Formula	Space group	Case	Theory	Remark	Result
RbCl (rubidium chloride)	R3m	S-for-Cl substitution (SCl) (site 2 of 2), 1 out of 14	TASK	-	net spin moment of the cell 0.993 μB
orthorhombic AgCNS	Pnnm	Mo-for-Ag substitution (MoAg), 1 out of 8	AM05	-	net spin moment of the cell 3.001 μB; largest spin moment on one atom 1.935 μB
Cs$_{2}$TeO$_{2}$F$_{4}$	C2/m	N-for-O substitution (NO), 1 out of 8	DFT (r2SCAN)	-	net spin moment of the cell 1 μB; largest spin moment on one atom 0.728 μB
wurtzite-derived Mg$_{2}$PN$_{3}$	-	Cd-for-P substitution (CdP), 25% Cd doping	DFT-LDA	-	net spin moment of the cell 2.999 μB; largest spin moment on one atom 0.521 μB
scheelite scandium vanadate	-	Cu-for-vanadium substitution (Cu$_\text{V}$), 1 out of 10	DFT (r2SCAN)	doubtful: the run may have ended in a false, metastable or unconverged electronic or spin state	net spin moment of the cell 2 μB; largest spin moment on one atom 0.574 μB
LaMnF5	C2/c	Sc substituting for La, 1 in 4	r2SCAN+rVV10	not the ground state	net spin moment of the cell 20 μB; largest spin moment on one atom 4.394 μB
CaSc$_{2}$MoO$_{6}$	R3	neutral Sc antisite on the Mo site (ScMo), calculated in a cell of 40 atoms	DFT (r2SCAN)	-	net spin moment of the cell 5 μB; largest spin moment on one atom 1.006 μB
HfVSi$_{2}$O$_{7}$	C2	neutral He interstitial defect (He$_\text{i}$), calculated in a cell of 33 atoms	AK13	-	net spin moment of the cell 9 μB; largest spin moment on one atom 2.780 μB